bare TiN (100) substrate, surface Ti atom (bonded to 5 N, and to O of the adsorbate; 0.1 Å below the adsorbate-free surface's top heavy atom; one of 3 alike) beside intact adsorbed Si(nPr)(OMe)3, surface coverage 0.56 nm⁻²
functional: RPBE ΔSCF on r²SCAN+rVV10 geometries
remark: its lab check passed, but had no case like this; its calibration, in a metal, may not carry over
Ti 2p3/2 BE (vs. EF, one-point calibration to experiment): 454.89 eV

gas-phase dissociative electron attachment e⁻ + CoH(iPr-amd) → Co(iPr-amd) + H⁻, iPr-amd: N,N'-diisopropylacetamidinato
functional: r²SCAN-D4//ωB97X-D3(BJ)
remark: not checked against measurements
thermochemical onset at 0 K: 2.35 eV

zincblende GaSb in #216, beryllium-on-gallium substitution next to an antimony monovacancy, charge +2, C3v symmetry, local vibrational mode: the 2nd highest of 2
functional: HSE06 at r²SCAN's lattice
harmonic wavenumber for a supercell of 64 lattice sites with single-k-point sampling: 275 1/cm

α-quartz SiO2 in P3221, F on O's site next to Sn on Si's site, net spin 0 μB at charge +1 and 1 μB at charge 0, in a metastable form at charge +1
functional: DFT (r2SCAN)
remark: it has rearranged away from the named sites; such energies were too low in their lab check
Eem for electron capture at q = +1 (vertical, if radiative): 1.81 eV
vertical electron photoionization energy of the defect in charge state 0: 5.47 eV
vertical emission energy for radiative hole capture at charge state 0: 1.14 eV
vertical absorption energy for exciting a valence band electron to the defect at charge +1: 4.80 eV

amorphous Si2N2O terminated with 1.7 NH2, 3.4 OH and 3.4 NH per nm², C atom (bonded to 3 H and C) of intact adsorbed butanal, surface coverage 0.85 nm⁻²
functional: HSE06 ΔSCF on r²SCAN+rVV10 geometries
remark: not checked against measurements; one small patch, and a learned potential made the glass; the surface is metastable, as it has a lower form
core-level C 1s binding-energy shift (relative to C bonded to 3 H and C in gaseous butanal): -0.85 eV

HfSi2 in Cmcm, free-standing 1.54 nm diameter [001] nanowire, 42 atoms per repeat, as Hf14Si28, 300 K, current along the wire
functional: RPBE on rescaled r²SCAN geometries
remark: not checked against measurements; partly reconstructed from the ideal cut
ballistic conductance G with a rigid -0.2 eV shift of the Fermi level: 9.06 G₀
ballistic conductance G with a rigid -0.1 eV shift of the Fermi level: 7.47 G₀
ballistic conductance G with a rigid +0.1 eV shift of the Fermi level: 5.11 G₀
ballistic conductance G with a rigid +0.2 eV shift of the Fermi level: 6.39 G₀

lateral B diffusion within the coincidence-lattice interface of Ir(111) on Ti-terminated TiN(111), 16:13 heterointerface supercell, azimuthal angle 13.9°, misfit strain of 0.8% and 0.8% accommodated in TiN
functional: DFT-PBEsol
remark: the same calculation in r2SCAN missed its lab check; an idealized interface
segregation energy relative to the most stable site in bulk Ir (negative = favourable): -0.95 eV

O-vacancy complex with 2 N in place of 2 neighboring O, near the interface between amorphous Al2O3 and the amorphous InGaZnO4 beneath it, a-InGaZnO4 side of interface 1, d = 6.4 Å
functional: hybrid DFT (HSE06)
remark: one site in one model; includes a wider rearrangement of the stack; an unsure charge correction; this method missed its lab check
(+5/+4) charge transition level above the a-InGaZnO4 VBM: 1.31 eV